First-principles data

Compound & Space group & System & Theory & Remark & Result & measured \\
\hline
FeSi-type RuSi & P213 & - & CHGNet 0.3.0 (machine-learned potential) & - & wavenumber of the lowest-lying optical phonon at the Brillouin zone centre (negative if imaginary) 48.83 1/cm & - \\
La2RuAlO6 & P4/mmm & - & PET-OMat-S (machine-learned potential) & - & wavenumber of the lowest-lying optical phonon at the Brillouin zone centre (negative if imaginary) -177.8 1/cm & - \\
SnMoS4 & P-6m2 & +1.5% biaxial strain in the (0001) plane & r²SCAN+rVV10 & - & wavenumber of the lowest-lying optical phonon at the Brillouin zone centre (negative if imaginary) -51.81 1/cm & - \\
3R-moly disulfide & - & at a pressure of 4 GPa & PBE+D3(BJ) & - & wavenumber of the lowest-lying optical phonon at the Brillouin zone centre (negative if imaginary) 295.8 1/cm & - \\
rhombohedral ordered PbSe$_{0.5}$Te$_{0.5}$ & R$\bar{3}$m, no. 166 & +1% (0001) biaxial strain & DFT-PBEsol & - & wavenumber of the lowest-lying optical phonon at the Brillouin zone centre (negative if imaginary) 39.47 1/cm & - \\
trigonal Pt$_2$Pd$_3$Ge$_2$Si$_3$ & P3m1, no. 156 & - & SevenNet-0 (machine-learned potential) & doubtful: it relaxed to a cell whose proportions differ from the given one's by over 8% & wavenumber of the lowest-lying optical phonon at the Brillouin zone centre (negative if imaginary) 39.98 1/cm & - \\
cubic AlN (aluminium nitride) & F$\bar{4}$3m, no. 216 & +1.5% [111] uniaxial strain, lateral dimensions fixed & PBE+D4 & - & wavenumber of the lowest-lying optical phonon at the Brillouin zone centre (negative if imaginary) 636.6 1/cm; ε$_∞$ (isotropic average) 4.604; polarization-averaged long-wavelength refractive index 2.146; birefringence Δn (n$_e$ − n$_o$) 0.012 & unstrained AlN (P63mc): refractive index = 2.2; unstrained AlN (zinc blende, F-43m): electronic permittivity = 4.2 \\
wurtzite CdSe & P63mc & - & DFT-PBE & - & wavenumber of the lowest-lying optical phonon at the Brillouin zone centre (negative if imaginary) 35.43 1/cm & - \\
RuIr & P-6m2 & - & DFT-PBEsol & - & wavenumber of the lowest-lying optical phonon at the Brillouin zone centre (negative if imaginary) 170.0 1/cm & - \\
α-ditantalum carbide & P$\bar{3}$m1, no. 164 & (0001) biaxial strain, ε$_∥$ = +2.4%, ε$_⊥$ = 0 & PET-MAD-S 1.6 (machine-learned potential) & - & wavenumber of the lowest-lying optical phonon at the Brillouin zone centre (negative if imaginary) 99.98 1/cm & - \\
rhombohedral Mo$_4$TiN$_5$ & R$\bar{3}$m, no. 166 & - & SevenNet-l3i5 (machine-learned potential) & - & wavenumber of the lowest-lying optical phonon at the Brillouin zone centre (negative if imaginary) -122.7 1/cm & - \\
monoclinic YLuTa$_2$O$_8$ & C2, no. 5 & - & MACE-MPA-0 (machine-learned potential) & - & wavenumber of the lowest-lying optical phonon at the Brillouin zone centre (negative if imaginary) 99.29 1/cm & - \\
CuPt-ordered In$_{0.5}$Ga$_{0.5}$P & - & - & DFT-PBEsol & - & wavenumber of the lowest-lying optical phonon at the Brillouin zone centre (negative if imaginary) 62.25 1/cm & - \\
trigonal Ga$_3$PAs$_2$ & P3m1, no. 156 & +1% (0001) biaxial strain & DFT-PBE & - & wavenumber of the lowest-lying optical phonon at the Brillouin zone centre (negative if imaginary) 56.44 1/cm & - \\
hexagonal ScMg$_2$Se$_3$F & P$\bar{6}$m2, no. 187 & -1.5% (0001) biaxial strain & DFT-PBEsol & - & wavenumber of the lowest-lying optical phonon at the Brillouin zone centre (negative if imaginary) 90.29 1/cm; ε$_∞$ (isotropic average) 7.940; polarization-averaged long-wavelength refractive index 2.818 & - \\
GaN (gallium mononitride) & - & +1% (0001) biaxial strain & PET-MAD-S 1.6 (machine-learned potential) & - & wavenumber of the lowest-lying optical phonon at the Brillouin zone centre (negative if imaginary) 142.8 1/cm & - \\
trigonal ordered Si$_{0.5}$Ge$_{0.5}$ & P$\bar{3}$m1, no. 164 & (0001) biaxial strain, ε$_∥$ = +4.5%, ε$_⊥$ = 0 & DFT-PBE & - & wavenumber of the lowest-lying optical phonon at the Brillouin zone centre (negative if imaginary) 47.98 1/cm & - \\
TaNbCN & P3m1 & -3.6% biaxial strain in the (10-10) plane & DFT-r2SCAN & - & wavenumber of the lowest-lying optical phonon at the Brillouin zone centre (negative if imaginary) 109.7 1/cm & - \\
monoclinic Ag$_{10}$Cu$_2$Sn$_3$Sb & Pm, no. 6 & - & MACE-MPA-0 (machine-learned potential) & - & wavenumber of the lowest-lying optical phonon at the Brillouin zone centre (negative if imaginary) 32.20 1/cm & - \\
antifluorite dimagnesium plumbide & - & +3% [001] uniaxial strain, lateral dimensions fixed & PET-OMat-S (machine-learned potential) & - & wavenumber of the lowest-lying optical phonon at the Brillouin zone centre (negative if imaginary) 149.6 1/cm & - \\
tetragonal B$_2$NP & P$\bar{4}$m2, no. 115 & - & DFT-PBE & - & wavenumber of the lowest-lying optical phonon at the Brillouin zone centre (negative if imaginary) 412.1 1/cm & - \\
trigonal BeZnS$_2$ & P3m1, no. 156 & - & MACE-MPA-0 (machine-learned potential) & - & wavenumber of the lowest-lying optical phonon at the Brillouin zone centre (negative if imaginary) 116.9 1/cm & - \\
rhombohedral Sb$_2$Te$_3$ (diantimony tritelluride) & R$\bar{3}$m, no. 166 & uniaxial [11$\bar{2}$0] strain of +4.5% & PBE+D3 & - & wavenumber of the lowest-lying optical phonon at the Brillouin zone centre (negative if imaginary) 52.08 1/cm & - \\
rhombohedral indium(II) selenide & - & +1% (0001) biaxial strain & PBE+D3(BJ) & - & wavenumber of the lowest-lying optical phonon at the Brillouin zone centre (negative if imaginary) 39.40 1/cm & - \\